Computed values

crystal & case & functional & remark & solute segregation energy from its most stable site in bulk Cu to the most favourable segregation site (negative for exothermic segregation) [eV] \\
\hline
Ni-doped Σ5 (210)[001] symmetric tilt grain boundary in fcc Cu & solute coverage 1.17 atoms/nm² & GGA-PBEsol & the same calculation in r2SCAN missed its lab check; the solute's site lies off the boundary plane & 0.01 \\